YAu4Sn in P4/mmm by rMS-RPBEl -> density of states within about 0.4 eV of the Fermi level 0.345 states/eV per atom
Sc3BiTe2 in Immm by PET-OMat-S (machine-learned potential) -> shear modulus (Hill average) 26.60 GPa, Young's modulus (Hill average) 69.51 GPa, Poisson's ratio (Hill average) 0.306, longitudinal speed of sound in a polycrystal 3.884 km/s, transverse speed of sound in a polycrystal 2.052 km/s, elastic Debye temperature 229.8 K
CaMg5Cu2 in Immm by hybrid DFT (HSE06) -> theoretical band gap 0.00 eV
NpTe in Fm-3m, Br substituting for Te, 1 in 16 by DFT (PBEsol) -> density of states within about 0.4 eV of the Fermi level 3.377 states/eV per atom, spin polarisation near the Fermi level 86.02 %, net spin moment of the cell 71.3 μB, largest spin moment on one atom 3.879 μB